Calculated properties

When RbK2VF7 [P4/mbm, No. 127] is calculated with PBE+U, the volume is 17.4 Å³ per atom.
We ran GGA-PBEsol on KAlZr2O6 [P4/mmm] (on the lattice of KScZr2O6) and found that its mean distance to the nearest neighbour is 2.170 Å and its mean distance from the Al site to its 12 nearest neighbours is 2.665 Å.
When YAlO3 [R-3c] (+3% biaxial strain in the (0001) plane) is calculated with GGA-PBE, the lattice constant a is 5.464 Å, the lattice constant c is 12.58 Å, the density is 5.019 g/cm³, the mean distance to the nearest neighbour is 2.014 Å, the shortest distance from Y to its first shell of neighbours is 2.284 Å and the longest distance from Y to its first shell of neighbours is 2.284 Å. Experimentally, unstrained YAlO3 (GdFeO3 type, Pnma) has a density of 5.36 g/cm³.
We ran r²SCAN on ordered MoSe0.5Te1.5 [P3m1, No. 156] (remark: doubtful: it includes the strain energy of another functional's geometry) and found that its energy of formation is -0.37 eV per atom.
We ran PET-OMAD-S (machine-learned potential) on Cu3Cd3P4 [P-43m, No. 215] and found that its energy of formation is 0.13 eV per atom.
When Al2AsSb [R3m] (+1.6% biaxial strain in the (10-10) plane) is calculated with PBE0@PBE, the calculated smallest direct gap is 1.503 eV.
When Ni2InSb [P2_1, No. 4] is calculated with r²SCAN, the density of states within about 0.2 eV of the Fermi level is 0.462 states/eV per atom.
When Cd2HgS3 [Imm2] (-0.75% biaxial strain in the (001) plane) is calculated with MACE-MPA-0+D3(BJ) (machine-learned potential), the energy relative to the unstrained cell is 0.258 meV/atom and the mean in-plane stress, positive in tension is -0.218 GPa.